Simulation summary

crystal & symmetry & system & theory & remark & result \\
\hline
BeO & P42/mnm & H substituting for O, 1 in 32 & HSE06 & doubtful: it includes the strain energy of another functional's geometry & substitution energy 9.18 eV \\
Cr2 O8 Rb1 Sc1 & C2/m & S$_\text{O}$ (site 1 of 3), sublattice concentration 1/24 & r2SCAN & - & substitution energy 2.90 eV \\
Er1 Pd3 S4 & Pm$\bar{3}$n & - & PBEsol & - & density of states within about 0.4 eV of the Fermi level 0.868 states/eV per atom; spin polarisation near the Fermi level -74.46 %; largest spin moment on one atom 2.508 μB \\
(110)-oriented Mn1 Ru1 Ta2 surface & P4/mmm & film 4.3 angstroms in thickness & LDA (VWN) & doubtful: it includes the strain energy of another functional's geometry & surface energy 2.75 J/m² \\
Ti5Mo3N4 & Pmm2 & Bi substituting for Mo (site 1 of 3), 1 in 6 & r2SCAN & - & lattice constant a 4.097 Å; lattice constant b 4.397 Å; lattice constant c 8.587 Å; mean distance from the doped site to its 3 nearest neighbours 2.499 Å; change in volume per atom 5.191 % \\
Hf3 S4 Se1 Te1 & Cm & atomically thin sheet, 1-layer-thick film & r2SCAN+D3(BJ) & - & electron affinity 4.87 eV \\
TiCu8 & I4/mmm & (110) surface, 10.9 Å film & PET-OMAD-S (machine-learned potential) & - & surface energy 1.57 J/m² \\
(11$\bar{2}$0)-oriented Cd1 Hg1 Mg2 Se4 surface & P3m1 & film 4.3 angstroms in thickness & MACE-MPA-0 (machine-learned potential) & - & surface energy 0.25 J/m² \\
Au1 Cu1 Sn2 U2 & P$\bar{6}$m2 & - & PBEsol & - & lattice constant a 4.917 Å; lattice constant c 5.775 Å \\
(100)-oriented Mg1 Pt2 Sn1 Sr1 surface & I$\bar{4}$m2 & film 4.3 angstroms in thickness & r2SCAN & - & surface energy 1.01 J/m² \\
orthorhombic SrZrO$_3$ & Pnma & Mo$_\text{Zr}$, 25% Mo doping & DD-RSH-CAM & - & computed gap between filled and empty levels 2.672 eV; net spin moment of the cell 2 μB \\
(010)-oriented C3 Ta2 Zr1 surface & C2/c & film 14.3 angstroms in thickness & MVS & - & density of states within about 0.2 eV of the Fermi level 0.278 states/eV per atom \\
α-AgGaO$_2$ & R$\bar{3}$m & - & HSE06 & - & shear modulus (Hill average) 49.10 GPa; Young's modulus (Hill average) 133.3 GPa; elastic constant C11 252.0 GPa; elastic constant C12 91.81 GPa; elastic constant C13 75.81 GPa; elastic constant C33 443.4 GPa \\
CdGa4Sb4S & R3m & (11-20) surface, 8.6 Å film & PBEsol & - & surface energy 0.50 J/m² \\
In7 P6 Sb1 & P1 & - & HSE06 & - & computed widest gap near the Fermi level 0.776 eV; computed gap between filled and empty levels 0.776 eV \\
(010)-oriented O3 Sr1 Ti1 surface & P2$_1$/m & film 5.8 angstroms in thickness & PBEsol & - & surface energy 0.84 J/m² \\
Co1 Ru1 Si2 Zr2 & C2/m & - & r2SCAN & - & density of states within about 0.4 eV of the Fermi level 0.528 states/eV per atom; energy of mixing from ZrCoSi and ZrRuSi in the Cmcm structure -9.831 meV/atom \\
Cd1 S2 Se2 Zn3 & R3m & v$_\text{Cd}$[0], calculated in a cell of 32 atoms & r2SCAN+D4 & doubtful: the moment doesn't fit the electron count, so bands are partly filled on this k-mesh & net spin moment of the cell 0.546 μB; largest spin moment on one atom 0.119 μB \\
Hg1 Mg6 Se6 Te2 Zn1 & Cm & - & DSH & - & computed band gap 2.74 eV \\
(110)-oriented Cu1 Ni1 Ru2 surface & P4/mmm & film 3.6 angstroms in thickness & HSE06 & - & work function 4.54 eV \\
Hf3 N1 Si1 & Cmcm & - & r2SCAN+SOC & doubtful: it includes the strain energy of another functional's geometry & formation energy -1.25 eV per atom \\
C1 Co2 Fe1 Sc1 & P4/mmm & Ni$_\text{Co}$, sublattice concentration 1/12 & HISS & - & density of states within about 0.4 eV of the Fermi level 0.145 states/eV per atom; spin polarisation near the Fermi level -6.18 %; net spin moment of the cell 29.8 μB; largest spin moment on one atom 2.561 μB \\
(10$\bar{1}$0)-oriented Pd1 Si1 Ti1 surface & P$\bar{6}$2m & film 14.7 angstroms in thickness & PBEsol & - & computed band gap 0.00 eV \\
Al5 Fe1 Hf1 & P4/mmm & Zn$_\text{Fe}$, sublattice concentration 1/4 & rev-vdW-DF2 & doubtful: it includes the strain energy of another functional's geometry & substitution energy 1.75 eV \\